Rb2Sb2SSe3 (P1, triclinic) by DFT-HSE06 -> lattice parameter a 6.851 angstrom, b lattice parameter 7.002 angstrom, lattice constant c 7.154 angstrom
NaPSe3 (P-1) by DFT-PBEsol -> lattice parameter a 6.626 angstrom, b lattice parameter 6.712 angstrom, lattice constant c 7.208 angstrom
InB5P3As3 (Cm, monoclinic) by DFT-r2SCAN -> lattice parameter a 11.38 angstrom, b lattice parameter 3.369 angstrom, lattice constant c 10.05 angstrom
Sn2Ge2SeTe3 (R3m, rhombohedral), Bi_Ge (next to 3 Se and 3 Te), 1 in 8 by DFT-PBEsol -> lattice parameter a 4.269 angstrom, lattice constant c 42.42 angstrom, average of the 6 shortest interatomic distances from the doping site 3.050 angstrom, change in cell volume per atom 1.364 %
Pb5Se2Te3 (Immm, orthorhombic) by DFT-HSE06 -> lattice parameter a 4.501 angstrom, b lattice parameter 6.404 angstrom, lattice constant c 22.56 angstrom, D_calc 8.054 g/cm3, mean NN distance 3.135 angstrom, minimum atomic pair distance r_min 3.079 angstrom
In2BaAs2 (P2/m, monoclinic), S_As (site 2 of 4), 1 in 16 by DFT-r2SCAN -> lattice parameter a 10.34 angstrom, b lattice parameter 4.371 angstrom, lattice constant c 13.40 angstrom, average of the 3 shortest interatomic distances from the doping site 2.755 angstrom, change in cell volume per atom 0.131 %
Sn2Te2Se, sheet by DFT-r2SCAN -> lattice parameter a 4.185 angstrom, out-of-plane distance between the outermost atoms 6.839 angstrom
CaBaGe (Pnma, orthorhombic) by DFT-r2SCAN -> lattice parameter a 8.601 angstrom, b lattice parameter 5.093 angstrom, lattice constant c 9.132 angstrom, D_calc 4.152 g/cm3, mean NN distance 3.199 angstrom, minimum atomic pair distance r_min 3.102 angstrom
Al5CuIr4 (P4/mmm, tetragonal), Au_Cu, 1 in 4 by DFT-r2SCAN -> lattice parameter a 2.968 angstrom, lattice constant c 15.29 angstrom, average of the 8 shortest interatomic distances from the doping site 2.642 angstrom, change in cell volume per atom 1.213 %
HgCd5Se6 (Cm, monoclinic), Cu_Cd (site 4 of 5), 1 in 15 by DFT-r2SCAN -> lattice parameter a 15.97 angstrom, b lattice parameter 4.313 angstrom, lattice constant c 10.28 angstrom, average of the 4 shortest interatomic distances from the doping site 2.434 angstrom, change in cell volume per atom -1.931 %
GaHf4N2 (P21/m, monoclinic) by DFT-r2SCAN -> lattice parameter a 3.338 angstrom, b lattice parameter 11.36 angstrom, lattice constant c 5.766 angstrom
ZnCa3N (Pm-3m, cubic), O_N, 1 in 8 by DFT-r2SCAN -> lattice parameter a 4.863 angstrom, average of the 6 shortest interatomic distances from the doping site 2.465 angstrom, change in cell volume per atom -0.390 %